Relaxed structures from a DFT study of these cases:
- MoCl5 adsorbed on a full inhibitor layer of aniline (bound by aniline → C6H6N* + ½ H2; 3.9 per nm²) on Mo(110), with half a layer of O in threefold hollows (2×1)
- the reaction MoCl5 → MoCl4* + Cl* at a full inhibitor layer of aniline (bound by aniline → C6H6N* + ½ H2; 3.9 per nm²) on Mo(110), with half a layer of O in threefold hollows (2×1)
- the reaction [C6H6N]* + MoCl5 → Cl* + [C6H6N]MoCl4 at a full inhibitor layer of aniline (bound by aniline → C6H6N* + ½ H2; 3.9 per nm²) on Mo(110), with half a layer of O in threefold hollows (2×1)
- MoCl5 adsorbed on a full inhibitor layer of aniline (bound by aniline → C6H6N* + ½ H2; 3.9 per nm²), less one molecule per cell, on Mo(110), with half a layer of O in threefold hollows (2×1)
- the reaction MoCl5 → MoCl4* + Cl* at a full inhibitor layer of aniline (bound by aniline → C6H6N* + ½ H2; 3.9 per nm²), less one molecule per cell, on Mo(110), with half a layer of O in threefold hollows (2×1)

They can include metastable forms and reference structures, such as a clean host or a free molecule. Learned potentials proposed many of the starting structures, and made any amorphous part.

A slab (C42Cl5H42Mo105N7O13, net moment 1.6 μB), relaxed in r2SCAN+rVV10 with the first 52 atoms held:
214
Lattice="13.7045 0 0 -5.4097 13.2607 0 0 0 30" pbc="T T F"
Mo 2.164 0.51 6
Mo 9.016 0.51 6
Mo -0.361 1.53 6
Mo 6.492 1.53 6
Mo 3.967 2.55 6
Mo 10.819 2.55 6
Mo 1.443 3.57 6
Mo 8.295 3.57 6
Mo -1.082 4.59 6
Mo 5.77 4.59 6
Mo 3.246 5.61 6
Mo 10.098 5.61 6
Mo 0.721 6.63 6
Mo 7.573 6.63 6
Mo -1.803 7.65 6
Mo 5.049 7.65 6
Mo 2.525 8.671 6
Mo 9.377 8.671 6
Mo 0 9.691 6
Mo 6.852 9.691 6
Mo -2.525 10.711 6
Mo 4.328 10.711 6
Mo 1.803 11.731 6
Mo 8.655 11.731 6
Mo -0.721 12.751 6
Mo 6.131 12.751 6
Mo 0 0 8.223
Mo 6.852 0 8.223
Mo 4.328 1.02 8.223
Mo 11.18 1.02 8.223
Mo 1.803 2.04 8.223
Mo 8.655 2.04 8.223
Mo -0.721 3.06 8.223
Mo 6.131 3.06 8.223
Mo 3.606 4.08 8.223
Mo 10.459 4.08 8.223
Mo 1.082 5.1 8.223
Mo 7.934 5.1 8.223
Mo -1.443 6.12 8.223
Mo 5.41 6.12 8.223
Mo 2.885 7.14 8.223
Mo 9.737 7.14 8.223
Mo 0.361 8.161 8.223
Mo 7.213 8.161 8.223
Mo -2.164 9.181 8.223
Mo 4.688 9.181 8.223
Mo 2.164 10.201 8.223
Mo 9.016 10.201 8.223
Mo -0.361 11.221 8.223
Mo 6.492 11.221 8.223
Mo -2.885 12.241 8.223
Mo 3.967 12.241 8.223
Mo 2.197 0.521 10.423
Mo -0.364 1.531 10.444
Mo 3.996 2.567 10.447
Mo 10.855 2.56 10.422
Mo 8.288 3.571 10.441
Mo -1.052 4.602 10.445
Mo 5.808 4.605 10.416
Mo 3.239 5.618 10.438
Mo 0.757 6.633 10.426
Mo 7.604 6.642 10.448
Mo -1.805 7.648 10.445
Mo 9.411 8.67 10.423
Mo 6.849 9.683 10.444
Mo 4.358 10.713 10.426
Mo 1.798 11.737 10.43
Mo 9.025 0.514 10.467
Mo 6.484 1.55 10.467
Mo 1.437 3.564 10.487
Mo 10.092 5.606 10.486
Mo 5.039 7.652 10.49
Mo 2.549 8.684 10.452
Mo -0.013 9.695 10.495
Mo -2.503 10.722 10.469
Mo 8.669 11.731 10.471
Mo -0.716 12.757 10.476
Mo 6.137 12.762 10.464
Mo 3.79 4.056 12.536
Mo -1.261 6.085 12.544
Mo 7.398 8.118 12.548
Mo 8.818 2.003 12.576
Mo 2.335 10.181 12.554
Mo 9.005 10.201 12.647
Mo 3.972 12.249 12.635
Mo -5.258 13.227 12.595
Mo 11.264 1.067 12.732
Mo 1.763 2.07 12.657
Mo -0.754 3.038 12.739
Mo 6.208 3.066 12.75
Mo 10.433 4.096 12.652
Mo 7.903 5.058 12.727
Mo 5.376 6.13 12.658
Mo 2.843 7.101 12.741
Mo 0.335 8.164 12.664
Mo -2.219 9.134 12.74
Mo -0.235 11.186 12.741
Mo 6.441 11.173 12.721
Mo -2.813 12.3 12.721
Mo 1.396 13.241 12.739
Mo 4.287 1.005 12.754
Mo 1.149 5.126 12.776
Mo 9.799 7.155 12.78
Mo 4.752 9.198 12.784
O 8.485 0.426 13.79
O 3.372 2.555 13.784
O -1.676 4.561 13.799
O 6.971 6.576 13.79
O 1.945 8.642 13.8
O -3.125 10.644 13.822
O 8.1 11.627 13.795
O 5.532 12.67 13.82
O 5.921 1.437 13.899
O 0.898 3.433 13.876
O 9.552 5.453 13.867
O 4.5 7.502 13.87
O -0.572 9.524 13.858
N 12.311 1.819 14.438
N 7.296 3.833 14.439
N 1.083 11.816 14.368
N 2.188 5.919 14.47
N -2.904 7.962 14.481
N 5.825 9.988 14.456
H 2.031 11.414 14.472
N -1.898 13.137 14.459
H 8.185 3.425 14.74
H -0.517 1.405 14.77
H 3.054 5.492 14.801
H 6.683 9.531 14.778
H -2.047 7.563 14.866
H -1.089 12.684 14.885
H 4.695 3.698 15.184
H -0.413 5.711 15.157
H 9.86 1.138 15.349
H 8.315 7.277 15.264
H -4.371 12.448 15.285
H 3.351 9.535 15.469
C 2.772 0.429 15.558
C 11.639 2.325 15.6
C 6.695 4.371 15.615
C 1.544 6.489 15.606
C 10.043 8.528 15.558
C 5.232 10.578 15.619
C 0.706 12.051 15.748
C 1.473 0.007 15.843
C 5.323 4.279 15.85
C 0.17 6.354 15.806
C 8.728 8.123 15.795
H 7.063 0.714 15.855
C 10.346 1.914 15.926
H -0.169 10.117 15.954
C 3.932 10.271 16.017
H 7.001 11.696 16.055
H 4.392 1.685 16.171
H -0.386 3.523 16.18
H -2.085 9.831 16.177
C 3.38 1.372 16.386
C 12.308 3.223 16.433
H 8.575 5.077 16.377
H 3.372 7.295 16.389
C -3.1 9.515 16.365
C 5.995 11.463 16.384
C 1.112 13.216 16.404
C 2.304 7.189 16.547
C 0.048 11.049 16.459
C 7.507 5.007 16.558
C 7.972 8.737 16.79
C 0.78 0.555 16.921
C -0.44 6.935 16.915
C 4.769 4.85 16.993
H 6.962 8.393 16.983
H 13.478 0.213 17.138
C 9.718 2.433 17.056
H -1.505 6.804 17.078
H 3.702 4.765 17.166
C 3.409 10.847 17.174
H 8.717 2.098 17.308
C -3.852 10.119 17.361
C 2.693 1.894 17.471
H 2.407 10.589 17.49
C 5.466 12.033 17.53
C 11.676 3.73 17.56
C 8.526 9.747 17.564
C 1.384 1.502 17.736
C 6.951 5.565 17.699
C 1.693 7.744 17.662
C 6.223 0.123 17.75
C 0.316 7.631 17.848
C -0.26 11.232 17.802
C 10.373 3.347 17.87
C 5.577 5.503 17.915
C 4.168 11.73 17.928
H -3.403 10.891 17.976
H 3.186 2.611 18.117
H 6.064 12.72 18.118
H -1.505 4.434 18.196
H 6.53 1.033 18.254
H 7.937 10.217 18.34
H 7.589 6.067 18.418
H 2.297 8.27 18.392
H -0.775 10.452 18.352
C 0.117 12.403 18.45
H 0.846 1.918 18.579
H 9.881 3.757 18.743
H -0.162 8.051 18.725
H 5.151 5.949 18.806
H 3.754 12.17 18.827
Cl 10.241 6.945 19.001
H -0.123 12.541 19.497
Cl 7.523 7.794 20.57
Cl -1.643 9.077 20.649
Mo 9.801 8.37 20.736
Cl 9.209 10.562 20.828
Cl 10.045 7.419 22.73

A slab (C42Cl5H42Mo105N7O13, net moment 2.5 μB), relaxed in r2SCAN+rVV10 with the first 52 atoms held:
214
Lattice="13.7045 0 0 -5.4097 13.2607 0 0 0 30" pbc="T T F"
Mo 2.164 0.51 6
Mo 9.016 0.51 6
Mo -0.361 1.53 6
Mo 6.492 1.53 6
Mo 3.967 2.55 6
Mo 10.819 2.55 6
Mo 1.443 3.57 6
Mo 8.295 3.57 6
Mo -1.082 4.59 6
Mo 5.77 4.59 6
Mo 3.246 5.61 6
Mo 10.098 5.61 6
Mo 0.721 6.63 6
Mo 7.573 6.63 6
Mo -1.803 7.65 6
Mo 5.049 7.65 6
Mo 2.525 8.671 6
Mo 9.377 8.671 6
Mo 0 9.691 6
Mo 6.852 9.691 6
Mo -2.525 10.711 6
Mo 4.328 10.711 6
Mo 1.803 11.731 6
Mo 8.655 11.731 6
Mo -0.721 12.751 6
Mo 6.131 12.751 6
Mo 0 0 8.223
Mo 6.852 0 8.223
Mo 4.328 1.02 8.223
Mo 11.18 1.02 8.223
Mo 1.803 2.04 8.223
Mo 8.655 2.04 8.223
Mo -0.721 3.06 8.223
Mo 6.131 3.06 8.223
Mo 3.606 4.08 8.223
Mo 10.459 4.08 8.223
Mo 1.082 5.1 8.223
Mo 7.934 5.1 8.223
Mo -1.443 6.12 8.223
Mo 5.41 6.12 8.223
Mo 2.885 7.14 8.223
Mo 9.737 7.14 8.223
Mo 0.361 8.161 8.223
Mo 7.213 8.161 8.223
Mo -2.164 9.181 8.223
Mo 4.688 9.181 8.223
Mo 2.164 10.201 8.223
Mo 9.016 10.201 8.223
Mo -0.361 11.221 8.223
Mo 6.492 11.221 8.223
Mo -2.885 12.241 8.223
Mo 3.967 12.241 8.223
Mo 2.186 0.524 10.42
Mo 9.041 0.486 10.446
Mo -0.365 1.53 10.408
Mo 10.825 2.536 10.434
Mo 8.304 3.541 10.448
Mo 5.797 4.569 10.422
Mo 3.255 5.629 10.45
Mo 0.77 6.636 10.413
Mo -1.801 7.643 10.424
Mo 9.405 8.662 10.417
Mo 1.803 11.72 10.434
Mo 8.69 11.717 10.444
Mo 6.515 1.522 10.503
Mo 4.01 2.579 10.454
Mo 1.465 3.578 10.459
Mo -1.066 4.593 10.455
Mo 10.1 5.61 10.472
Mo 7.591 6.611 10.452
Mo 5.053 7.647 10.506
Mo 2.573 8.686 10.508
Mo 0.025 9.699 10.473
Mo 6.858 9.668 10.452
Mo -2.504 10.735 10.451
Mo 4.336 10.675 10.467
Mo -0.731 12.757 10.461
Mo 6.162 12.755 10.471
Mo -1.256 6.123 12.549
Mo 6.832 0.057 12.641
Mo 1.77 2.101 12.591
Mo -0.743 3.123 12.596
Mo 3.752 4.096 12.553
Mo 10.443 4.114 12.649
Mo 7.931 5.226 12.602
Mo 5.407 6.199 12.639
Mo 0.389 8.171 12.59
Mo 7.428 8.216 12.641
Mo 9.077 10.245 12.6
Mo 6.545 11.264 12.646
Mo 3.969 12.327 12.578
Mo 0.157 0.108 12.68
Mo 4.286 1.031 12.744
Mo 11.327 1.048 12.729
Mo 8.83 2.083 12.716
Mo 1.165 5.15 12.736
Mo 9.826 7.193 12.746
Mo -2.189 9.121 12.688
Mo -0.233 11.219 12.671
Mo -2.829 12.369 12.743
Mo 6.35 3.063 12.835
Mo 2.855 7.108 12.83
Mo 4.774 9.227 12.85
Mo 2.272 10.303 12.856
O -0.552 9.506 13.736
O 8.47 0.364 13.82
O 3.3 2.529 13.751
O 0.848 3.442 13.811
O -1.648 4.544 13.786
O 9.521 5.469 13.826
O -3.028 10.652 13.785
O 8.221 11.666 13.762
O 5.533 12.624 13.814
O 5.906 1.375 13.884
O 6.974 6.576 13.937
O 1.88 8.576 13.85
O 4.525 7.467 14.039
N 12.851 1.121 14.389
N 7.912 2.98 14.431
N -2.695 7.81 14.403
N -1.821 13.158 14.45
H -0.334 1.997 14.491
N 2.106 5.859 14.49
N 3.747 10.335 14.454
H 4.326 11.176 14.483
N 0.993 11.457 14.462
H 8.31 3.898 14.645
H -1.845 7.27 14.597
Cl 6.549 9.543 14.552
H 1.734 12.155 14.586
Cl 5.115 4.353 14.662
H 2.896 5.301 14.808
H -1.013 12.61 14.752
H 0.491 7.923 15.426
H 9.47 9.852 15.383
H -1.175 9.97 15.518
C 1.243 5.905 15.631
H 6.984 11.935 15.601
C 2.978 0.295 15.703
C 7.894 2.371 15.746
C 10.391 7.931 15.688
C 12.633 0.803 15.771
H 3.909 2.22 15.802
H 10.037 2.2 15.765
Mo 5.838 6.55 15.781
H 2.671 8.176 15.815
C 0.497 11.322 15.812
C 3.574 10.12 15.86
H -3.457 11.691 15.914
H 5.778 2.411 16.046
C 0.491 7.018 16.015
C 9.653 9.049 16.079
H 1.828 3.907 16.159
C -0.6 10.545 16.22
C 3.318 1.494 16.331
C 9.124 2.104 16.346
H -0.836 2.878 16.301
H 11.122 6.003 16.282
H 4.501 12.024 16.261
C 7.013 12.778 16.268
C 2.99 8.995 16.433
C -3.211 12.629 16.391
C 6.735 2.237 16.498
C 1.261 4.779 16.464
H 1.943 12.763 16.497
C 10.598 6.896 16.604
C 12.709 1.87 16.677
C 4.054 11.135 16.697
Cl 7.557 5.382 16.756
C 1.132 12.105 16.786
Cl 4.123 5.823 17.186
C -0.15 7.021 17.25
Cl 6.178 8.278 17.269
C 9.201 9.155 17.386
C 2.904 1.752 17.63
H -0.674 7.914 17.559
C -0.99 10.518 17.551
C 6.883 12.573 17.636
C 9.185 1.759 17.689
C 0.611 4.791 17.684
H 8.632 10.03 17.673
C -3.595 12.879 17.701
C 6.8 1.92 17.846
C 2.847 8.917 17.811
H -1.857 9.925 17.82
C 10.14 7.013 17.906
C 12.587 1.653 18.039
H 6.718 11.563 17.993
H 10.147 1.562 18.139
H 3.185 2.692 18.094
C -0.09 5.92 18.093
C 3.933 11.035 18.072
C 0.747 12.048 18.116
H 2.39 8.031 18.234
H -4.163 12.13 18.237
C 2.162 0.806 18.327
H 0.683 3.919 18.324
C 9.455 8.15 18.311
H 5.878 1.852 18.411
C 12.376 0.369 18.53
C 8.026 1.689 18.451
C -0.311 11.247 18.515
H 10.305 6.197 18.601
C 3.315 9.928 18.637
H 12.641 2.497 18.718
H 4.3 11.844 18.694
H 1.289 12.641 18.84
H -0.58 5.947 19.059
H 9.084 8.236 19.325
H 1.857 0.992 19.35
H 8.083 1.45 19.507
H 12.279 0.198 19.596
H -0.616 11.209 19.554
H 3.204 9.85 19.712

A slab (C42Cl5H42Mo105N7O13, net moment 1.8 μB), relaxed in r2SCAN+rVV10 with the first 52 atoms held:
214
Lattice="13.7045 0 0 -5.4097 13.2607 0 0 0 30" pbc="T T F"
Mo 2.164 0.51 6
Mo 9.016 0.51 6
Mo -0.361 1.53 6
Mo 6.492 1.53 6
Mo 3.967 2.55 6
Mo 10.819 2.55 6
Mo 1.443 3.57 6
Mo 8.295 3.57 6
Mo -1.082 4.59 6
Mo 5.77 4.59 6
Mo 3.246 5.61 6
Mo 10.098 5.61 6
Mo 0.721 6.63 6
Mo 7.573 6.63 6
Mo -1.803 7.65 6
Mo 5.049 7.65 6
Mo 2.525 8.671 6
Mo 9.377 8.671 6
Mo 0 9.691 6
Mo 6.852 9.691 6
Mo -2.525 10.711 6
Mo 4.328 10.711 6
Mo 1.803 11.731 6
Mo 8.655 11.731 6
Mo -0.721 12.751 6
Mo 6.131 12.751 6
Mo 0 0 8.223
Mo 6.852 0 8.223
Mo 4.328 1.02 8.223
Mo 11.18 1.02 8.223
Mo 1.803 2.04 8.223
Mo 8.655 2.04 8.223
Mo -0.721 3.06 8.223
Mo 6.131 3.06 8.223
Mo 3.606 4.08 8.223
Mo 10.459 4.08 8.223
Mo 1.082 5.1 8.223
Mo 7.934 5.1 8.223
Mo -1.443 6.12 8.223
Mo 5.41 6.12 8.223
Mo 2.885 7.14 8.223
Mo 9.737 7.14 8.223
Mo 0.361 8.161 8.223
Mo 7.213 8.161 8.223
Mo -2.164 9.181 8.223
Mo 4.688 9.181 8.223
Mo 2.164 10.201 8.223
Mo 9.016 10.201 8.223
Mo -0.361 11.221 8.223
Mo 6.492 11.221 8.223
Mo -2.885 12.241 8.223
Mo 3.967 12.241 8.223
Mo 10.834 2.533 10.426
Mo 3.988 2.57 10.44
Mo 5.818 4.594 10.421
Mo 3.251 5.619 10.435
Mo -1.803 7.641 10.433
Mo 2.552 8.678 10.437
Mo 9.405 8.661 10.401
Mo 6.865 9.694 10.436
Mo 4.354 10.708 10.439
Mo 1.817 11.727 10.403
Mo -0.744 12.751 10.446
Mo 2.184 0.506 10.453
Mo 9.05 0.511 10.454
Mo -0.358 1.517 10.453
Mo 6.485 1.534 10.475
Mo 1.452 3.576 10.488
Mo 8.288 3.577 10.452
Mo -1.056 4.585 10.46
Mo 10.098 5.615 10.474
Mo 0.758 6.634 10.454
Mo 7.621 6.644 10.461
Mo 5.048 7.652 10.479
Mo 0.024 9.704 10.478
Mo -2.512 10.708 10.483
Mo 8.676 11.72 10.479
Mo 6.167 12.76 10.476
Mo 7.443 8.164 12.536
Mo 6.808 0.031 12.593
Mo 8.751 1.984 12.576
Mo 1.79 2.096 12.644
Mo -0.701 3.158 12.608
Mo 10.433 4.038 12.64
Mo 3.8 4.089 12.552
Mo -1.353 6.157 12.557
Mo 5.455 6.176 12.623
Mo -2.206 9.22 12.625
Mo -0.204 11.223 12.644
Mo 3.988 12.264 12.596
Mo 4.303 1.004 12.745
Mo 2.911 7.135 12.738
Mo 0.391 8.177 12.657
Mo 4.783 9.23 12.747
Mo 2.336 10.212 12.697
Mo 9.022 10.234 12.652
Mo 6.49 11.228 12.724
Mo 0.128 0.033 12.777
Mo 11.366 1.06 12.822
Mo 6.207 3.109 12.759
Mo 7.935 5.069 12.795
Mo 1.239 5.151 12.809
Mo -2.799 12.309 12.769
Mo 9.837 7.216 12.851
O 8.391 0.32 13.775
O 3.388 2.544 13.785
O -1.74 4.552 13.828
O 7.035 6.627 13.788
O 4.571 7.544 13.838
O -0.631 9.575 13.777
O -3.088 10.593 13.842
O 5.491 12.599 13.834
O 5.961 1.43 13.858
O 0.846 3.41 13.86
O 9.642 5.49 13.947
O 2.004 8.585 13.851
O 8.154 11.595 13.872
N 1.286 11.33 14.328
H 3.616 5.229 14.379
N 2.662 5.647 14.351
N 5.959 9.902 14.396
H 1.913 12.133 14.426
N -1.689 13.047 14.434
N 12.795 0.997 14.489
N 7.246 3.862 14.471
H -0.326 1.829 14.609
Cl 10.098 2.432 14.57
H 6.866 9.456 14.574
H 8.068 3.312 14.706
Cl -0.132 6.629 14.666
H -0.863 12.486 14.662
N 10.555 7.704 14.95
H -2.283 8.241 15.009
H 3.402 10.015 15.31
H 5.568 5.878 15.392
Mo 11.278 5.612 15.536
H 8.025 6.967 15.582
C 3.228 0.141 15.746
H 10.389 0.107 15.671
C 6.597 4.006 15.729
H 0.574 9.032 15.708
C 5.505 10.262 15.695
C 0.858 11.165 15.692
H 4.286 2.01 15.842
C 2.391 5.782 15.771
H 2.909 7.862 15.848
C 12.458 0.714 15.868
H -3.305 11.585 15.942
H 6.506 0.019 16.025
H 1.886 3.71 15.988
C 9.725 8.224 15.988
C 4.156 10.263 16.047
C 5.774 5.073 16.085
C 11.174 0.41 16.34
C 8.47 7.676 16.263
C 0.514 9.945 16.275
C 3.675 1.3 16.38
H 7.54 2.201 16.415
Cl -1.197 3.825 16.446
C 2.576 7.004 16.413
H 7.514 10.582 16.389
C -2.944 12.471 16.449
H 0.736 1.273 16.467
C 2.014 4.657 16.497
C 0.837 12.327 16.478
C 6.893 3.027 16.691
H -2.449 9.563 16.689
C 6.466 10.553 16.668
C -0.26 1.016 16.811
Cl 9.511 4.818 16.79
C -3.419 9.126 16.9
C 5.299 5.172 17.39
Cl -1.644 6.73 17.434
C 3.78 10.513 17.362
C 7.858 7.921 17.483
C 0.134 9.905 17.612
H 2.731 10.496 17.626
C 10.874 0.532 17.688
C 3.375 1.508 17.721
H 4.675 6.015 17.656
H 6.906 7.449 17.697
C 2.331 7.105 17.776
C 0.459 12.274 17.81
C -3.21 12.678 17.795
C 1.773 4.77 17.86
H 9.858 0.337 18.01
C 6.425 3.142 17.987
H -0.133 8.947 18.044
C 6.083 10.787 17.976
C 9.678 9.34 18.128
C 13.146 1.085 18.164
H 3.73 2.409 18.203
C 5.628 4.225 18.346
H 2.471 8.062 18.267
C 4.742 10.757 18.333
H -3.814 11.957 18.33
C 2.666 0.555 18.439
H 1.443 3.896 18.41
C 8.478 8.714 18.439
C 0.097 11.061 18.383
H 0.427 13.189 18.389
C 1.92 5.993 18.502
C 11.849 0.878 18.61
H 6.696 2.392 18.72
H 6.841 11.014 18.715
H 0.222 1.357 18.862
H -3.521 9.951 18.866
H 5.267 4.33 19.362
H 8.022 8.852 19.411
H 4.443 10.942 19.358
H -0.211 11.016 19.421
H 2.462 0.707 19.493
H 1.711 6.08 19.561
H 11.605 0.987 19.66

A slab (C36ClH36Mo104N6O13), relaxed in r2SCAN+rVV10 with the first 52 atoms held:
196
Lattice="13.7045 0 0 -5.4097 13.2607 0 0 0 30" pbc="T T F"
Mo 2.164 0.51 6
Mo 9.016 0.51 6
Mo -0.361 1.53 6
Mo 6.492 1.53 6
Mo 3.967 2.55 6
Mo 10.819 2.55 6
Mo 1.443 3.57 6
Mo 8.295 3.57 6
Mo -1.082 4.59 6
Mo 5.77 4.59 6
Mo 3.246 5.61 6
Mo 10.098 5.61 6
Mo 0.721 6.63 6
Mo 7.573 6.63 6
Mo -1.803 7.65 6
Mo 5.049 7.65 6
Mo 2.525 8.671 6
Mo 9.377 8.671 6
Mo 0 9.691 6
Mo 6.852 9.691 6
Mo -2.525 10.711 6
Mo 4.328 10.711 6
Mo 1.803 11.731 6
Mo 8.655 11.731 6
Mo -0.721 12.751 6
Mo 6.131 12.751 6
Mo 0 0 8.223
Mo 6.852 0 8.223
Mo 4.328 1.02 8.223
Mo 11.18 1.02 8.223
Mo 1.803 2.04 8.223
Mo 8.655 2.04 8.223
Mo -0.721 3.06 8.223
Mo 6.131 3.06 8.223
Mo 3.606 4.08 8.223
Mo 10.459 4.08 8.223
Mo 1.082 5.1 8.223
Mo 7.934 5.1 8.223
Mo -1.443 6.12 8.223
Mo 5.41 6.12 8.223
Mo 2.885 7.14 8.223
Mo 9.737 7.14 8.223
Mo 0.361 8.161 8.223
Mo 7.213 8.161 8.223
Mo -2.164 9.181 8.223
Mo 4.688 9.181 8.223
Mo 2.164 10.201 8.223
Mo 9.016 10.201 8.223
Mo -0.361 11.221 8.223
Mo 6.492 11.221 8.223
Mo -2.885 12.241 8.223
Mo 3.967 12.241 8.223
Mo -0.358 1.511 10.442
Mo 3.994 2.567 10.443
Mo 10.824 2.552 10.448
Mo 5.815 4.61 10.42
Mo 3.24 5.629 10.442
Mo 0.755 6.634 10.433
Mo -1.78 7.638 10.409
Mo 2.552 8.687 10.446
Mo 9.409 8.668 10.388
Mo 6.861 9.695 10.441
Mo 4.368 10.715 10.416
Mo 1.8 11.743 10.417
Mo 2.19 0.494 10.452
Mo 9.033 0.515 10.474
Mo 6.496 1.557 10.472
Mo 1.447 3.561 10.467
Mo 8.295 3.582 10.472
Mo -1.071 4.583 10.464
Mo 10.094 5.619 10.467
Mo 7.595 6.649 10.451
Mo 5.044 7.658 10.487
Mo 0 9.695 10.482
Mo -2.503 10.693 10.489
Mo 8.669 11.709 10.474
Mo -0.723 12.756 10.478
Mo 6.166 12.765 10.488
Mo 3.803 4.068 12.523
Mo 2.337 10.172 12.54
Mo 8.756 1.984 12.624
Mo 1.802 2.088 12.63
Mo -0.707 3.131 12.614
Mo -1.296 6.14 12.59
Mo 9.854 7.122 12.613
Mo 7.406 8.127 12.553
Mo 0.331 8.175 12.648
Mo 9.016 10.197 12.649
Mo 3.978 12.256 12.603
Mo 0.144 0.03 12.743
Mo 10.46 4.09 12.714
Mo 1.164 5.155 12.747
Mo 5.391 6.157 12.652
Mo -2.208 9.172 12.659
Mo 4.782 9.189 12.734
Mo -0.238 11.196 12.718
Mo 1.388 13.211 12.736
Mo 4.306 1.007 12.758
Mo 11.345 1.082 12.796
Mo 6.196 3.092 12.769
Mo 7.892 5.089 12.782
Mo 2.831 7.095 12.781
Mo 6.465 11.207 12.751
Mo -2.839 12.308 12.765
O 8.447 0.34 13.796
O 3.381 2.575 13.785
O 0.881 3.425 13.832
O -1.587 4.569 13.8
O 9.575 5.601 13.849
O 6.997 6.632 13.822
O 1.955 8.666 13.802
O -0.609 9.52 13.839
O -3.092 10.56 13.846
O 5.497 12.64 13.839
O 5.946 1.446 13.902
O 4.502 7.525 13.85
O 8.147 11.569 13.852
N 12.907 1.05 14.447
N 5.948 9.843 14.422
N 1.013 11.811 14.38
N 7.238 3.891 14.497
N 2.188 5.856 14.492
H 1.926 11.344 14.481
N -1.861 13.154 14.451
H -0.263 1.913 14.554
H 6.832 9.373 14.628
Cl 10.11 2.482 14.676
H 8.072 3.37 14.752
H 2.941 5.225 14.76
H -1.076 12.594 14.783
H 4.915 5.218 14.938
H 0.533 7.906 15.291
H 3.986 11.534 15.314
C 1.337 5.931 15.631
C 5.199 9.781 15.628
C 2.989 0.405 15.678
C 6.642 4.227 15.732
H 6.833 11.929 15.659
C 12.501 0.792 15.793
C 5.429 4.906 15.842
C 0.66 12.093 15.755
H -3.997 12.209 15.757
H 7.368 0.535 15.876
H 4.502 1.912 15.893
C 0.491 7.013 15.897
H -0.681 10.428 15.915
C 4.163 10.667 15.939
C 3.642 1.442 16.349
H -0.976 2.878 16.277
H 1.98 3.989 16.306
H 6.296 8.049 16.278
C 6.746 12.797 16.288
C -3.506 13.029 16.272
C -0.219 11.255 16.442
C 1.274 13.158 16.419
C 1.338 4.841 16.513
C 5.509 8.754 16.529
C 12.447 1.898 16.652
H 8.244 3.325 16.853
C 7.295 3.849 16.915
C -0.354 6.98 17
C 4.883 5.21 17.079
H 3.946 5.753 17.128
C 3.438 10.501 17.115
H -1.004 7.827 17.186
H 2.651 11.202 17.357
C 1.48 0.163 17.536
C 3.201 1.838 17.603
C 0.508 4.83 17.621
C 6.314 12.664 17.602
C 4.793 8.61 17.705
C 6.419 0.111 17.764
C -0.488 11.492 17.785
C -0.356 5.894 17.865
C 12.017 1.757 17.961
C 3.742 9.473 17.998
H 6.043 11.68 17.967
H -4.774 12.923 17.994
H 3.718 2.642 18.114
C 2.122 1.196 18.203
C 6.746 4.148 18.153
C 5.538 4.831 18.245
H 6.896 0.942 18.272
H 0.529 3.971 18.283
H -1.185 10.848 18.31
C 11.64 0.507 18.443
H 5.053 7.809 18.387
C 0.128 12.544 18.451
H 11.971 2.631 18.602
H -1.016 5.879 18.724
H 3.172 9.356 18.911
H 7.273 3.848 19.052
H 1.784 1.498 19.188
H 5.11 5.064 19.213
H 11.292 0.394 19.462
H -0.087 12.726 19.497
